Simulation summary

Crystal & Symmetry & System & Method & Remark & Result \\
\hline
Pt$_{2}$BrCl$_{5}$I$_{2}$ & Cm & - & r2SCAN+D3(BJ) & doubtful & hole mass (harmonic mean over directions) 2.015 m_e; shear modulus (Hill average) 11.95 GPa; Young's modulus (Hill average) 31.34 GPa; highest zone-centre vibration of the computed cell 328.8 cm⁻¹; energy of mixing from PtCl3I and PtBr3I in the C2/m structure -6.132 meV/atom; Poisson's ratio (Hill average) 0.311 \\
BaN2 & I4/mmm & on the lattice of SrN2 & DFT (LDA) & - & density of states within about 0.2 eV of the Fermi level 0.445 states/eV per atom; mean Fermi velocity 7.023 10⁵ m/s \\
magnesium tin telluride (MgSnTe$_{2}$) & R$\bar{3}$m & under 2 GPa pressure & DFT-PBEsol & without LO-TO splitting & highest zone-center phonon 256 cm-1 \\
CdHgZn2Se4 & P-42m & - & DFT-HSE06 & - & theoretical smallest direct gap 1.300 eV; hole mass (harmonic mean over directions) 0.226 m_e \\
BaSr3S4 & Cmmm & - & DFT-PBEsol & - & formation energy -2.19 eV/atom \\
zinc cadmium oxide (Zn$_{2}$CdO$_{3}$) & Immm & - & DFT-HSE06 & doubtful: it includes the strain energy of another functional's geometry & formation energy -0.72 eV/atom \\
gadolinium tin carbide (GdSnC) & P4/nmm & - & MACE-MPA-0 (machine-learned potential) & without LO-TO splitting & highest zone-center phonon 452 cm-1 \\
intermetallic HfVSn & I4/mmm & - & DFT-HSE06 & - & volume 19.0 Å³/atom \\
barium strontium calcium oxide (Ba$_{2}$SrCaO$_{4}$) & P2/m & - & PET-MAD-S 1.6+D3(BJ) (machine-learned potential) & - & lowest optical phonon at the zone centre (negative if imaginary) 68.01 cm⁻¹ \\
tantalum cobalt germanide (TaCoGe) & P4/nmm & +1.5% uniaxial deformation along [001], cell otherwise fixed & DFT-r2SCAN & - & lowest optical phonon at the zone centre (negative if imaginary) 88.95 cm⁻¹ \\
Zr2MnB4 & Immm & - & DFT-PBEsol & - & formation energy -0.51 eV/atom \\
cadmium zinc telluride (Cd$_{4}$Zn$_{3}$Te$_{7}$) & R3m & - & Stillinger-Weber (force field) & without LO-TO splitting & highest zone-center phonon 267 cm-1 \\
BaPtGa3 & I4mm & - & DFT-r2SCAN & - & lattice constant a 4.522 Å; lattice constant c 10.68 Å; density 8.237 g/cm³; mean distance to the nearest neighbour 2.732 Å \\
Al$_{3}$PAs$_{2}$ & P3m1 & +1% axial strain in the [1$\bar{1}$00] direction & PET-OMAD-S (machine-learned potential) & - & energy relative to the unstrained cell 0.678 meV/atom; uniaxial stress, positive in tension 1.002 GPa \\
LaNi2Si & R-3m & - & vdW-DF2 & doubtful: the average over energy may be far from the value at the Fermi level itself, and can even change the other way & density of states within about 0.2 eV of the Fermi level 0.691 states/eV per atom \\
GaB$_{4}$P$_{4}$Sb & Imm2 & - & DFT-PBEsol & - & density of states within about 0.2 eV of the Fermi level 0.049 states/eV per atom \\
GaAlNAs & Pmn21 & - & MACE-MPA-0 (machine-learned potential) & - & formation energy -0.38 eV/atom \\
La$_{4}$O$_{4}$BrClI$_{2}$ & I4mm & - & MS2 & doubtful: it includes the strain energy of another functional's geometry & formation energy -3.14 eV/atom \\
beryllium copper antimonide (BeCuSb) & R$\bar{3}$m & - & PET-OMAD-S (machine-learned potential) & - & formation energy 0.12 eV/atom \\
NaLi2TaSSe3 & Cm & - & DFT-r2SCAN & - & highest zone-centre vibration of the computed cell 442.8 cm⁻¹; energy of mixing from Li3TaSSe3 and Na3TaSSe3 in the R3m structure -3.231 meV/atom \\
CsBC & P6$_{3}$/mmc & - & HSEsol & - & theoretical band gap 0.31 eV \\
gamma′-NbCo$_{3}$ & - & - & DFT-PBEsol & - & lowest optical phonon at the zone centre (negative if imaginary) 191.9 cm⁻¹ \\
intermetallic LuZn$_{2}$In & Fm$\bar{3}$m & - & PET-OMat-S (machine-learned potential) & - & formation energy -0.26 eV/atom \\
thallium niobium oxide (TlNbO$_{3}$) & R3m & - & DFT-PBEsol & - & volume 13.5 Å³/atom \\